Calculated properties

Formula & System & Theory & Remark & Result \\
\hline
TeO2 glass & reaction Te-O + H2O → Te-OH + H-O of one molecule with one Te-O bond, for cleavage of one 2.11 Å bond selected for a low transition-state energy, where the attacked Te has 4 O neighbors and the departing O has 2 Te neighbors, with an Te–O–Te angle of 125° & transition-state theory on r2SCAN+rVV10 & not checked against measurements; a learned potential made the glass; other bonds change too; no tunnelling or back reaction & log10(A/s⁻¹) at 900 °C (ZPE term included in A) 13.4 \\
GeSe glass & reaction Ge-Ge + H2S → Ge-SH + H-Ge of one molecule with one Ge-Ge bond, for a typical Ge–Ge bond of 2.72 Å, with 2 Se and 1 Ge neighbors on the attacked atom and 2 Se and 2 Ge on the leaving atom, whose other bonds make angles of 114°, 115° and 127° with this bond & transition-state theory on r2SCAN+rVV10 & not checked against measurements; a learned potential made the glass; other bonds change too; no tunnelling or back reaction & log10(A/s⁻¹) at 25 °C (ZPE term included in A) 14.2; log10 of the first-order rate constant in s⁻¹ at 400 °C for a molecule adjacent to the bond 11.3; log10(A/s⁻¹) at 400 °C (ZPE term included in A) 13.5; log10 of the first-order rate constant in s⁻¹ at 900 °C for a molecule adjacent to the bond 12.1; log10(A/s⁻¹) at 900 °C (ZPE term included in A) 13.3 \\
a-SiOCN containing 11 at.% H (Si40O40N18C10H14 cell) & reaction Si-O + H2S → Si-SH + H-O of one molecule with one Si-O bond, for cleavage of one 1.63 Å bond selected for a low transition-state energy, where the attacked Si has 4 O neighbors and the departing O has 2 Si neighbors, with an Si–O–Si angle of 144° & transition-state theory on r2SCAN+rVV10 & not checked against measurements; the glass is a bond-switching model; no tunnelling or back reaction & log10(A/s⁻¹) at 25 °C (ZPE term included in A) 12.4; log10 of the first-order rate constant in s⁻¹ at 400 °C for a molecule adjacent to the bond 0.3; common logarithm of the rate per bond in s⁻¹ at sorption equilibrium with 1 bar of gas at 400 °C -2.0; log10(A/s⁻¹) at 400 °C (ZPE term included in A) 11.7; log10 of the first-order rate constant in s⁻¹ at 900 °C for a molecule adjacent to the bond 5.0; common logarithm of the rate per bond in s⁻¹ at sorption equilibrium with 1 bar of gas at 900 °C 1.1 \\
hydrogenated amorphous silicon carbide (SiC:H) with 42% H (modelled as Si40C44H60) & reaction Si-Si + CH3OH → Si-OCH3 + H-Si of one molecule with one Si-Si bond, at one 2.47 Å bond picked as typical, with the attacked Si bonded to 3 C and 1 Si, and the leaving Si to 3 C and 1 Si at angles of 101°, 110° and 119° to the bond & transition-state theory on r2SCAN+rVV10 & not checked against measurements; the glass is a bond-switching model; no tunnelling or back reaction & log10(A/s⁻¹) at 900 °C (ZPE term included in A) 13.1 \\
amorphous WO3 & reaction W-O + NH3 → W-NH2 + H-O of one molecule with one W-O bond, at one 1.69 Å bond picked as typical, with the attacked W bonded to 6 O, and the leaving O to 1 W & transition-state theory on r2SCAN+rVV10 & not checked against measurements; a learned potential made the glass; other bonds change too; its cells are open ones, with large voids; includes the molecule's move from another atom, where it may react more easily; the attacked bond doesn't fully break; no tunnelling or back reaction & log10(A/s⁻¹) at 25 °C (ZPE term included in A) 15.1; log10(A/s⁻¹) at 400 °C (ZPE term included in A) 13.8; log10(A/s⁻¹) at 900 °C (ZPE term included in A) 13.5 \\
organosilicate glass (SiCOH) with one methyl group to three Si (modelled as Si30C10O55H30) & reaction Si-CH3 + H2S → Si-SH + CH4 of one molecule with one Si-CH3 bond, at one 1.84 Å bond picked for a low transition state, with the attacked Si bonded to 3 O and 1 C, and the leaving C to 3 H and 1 Si at angles of 109°, 111° and 112° to the bond & transition-state theory on r2SCAN+rVV10 & not checked against measurements; the glass is a bond-switching model; no tunnelling or back reaction & log10(A/s⁻¹) at 900 °C (ZPE term included in A) 11.1 \\
Al2SiO5 glass & reaction Si-O + H2 → Si-H + H-O of one molecule with one Si-O bond, single typical site: bond length 1.61 Å, Si under attack with 4 O neighbors, departing O with 2 Si neighbors and a bond angle of 144° & transition-state theory on r2SCAN+rVV10 & not checked against measurements; a learned potential made the glass; other bonds change too; no tunnelling or back reaction & log10(A/s⁻¹) at 25 °C (ZPE term included in A) 11.7; log10(A/s⁻¹) at 400 °C (ZPE term included in A) 11.6; log10(A/s⁻¹) at 900 °C (ZPE term included in A) 11.5 \\